First-principles data

Calculations on ZnHf2C in No. 166 with HSE06 yield a D(E) averaged from about 0.4 eV below to about 0.4 eV above E_F of 0.337 states/eV per atom.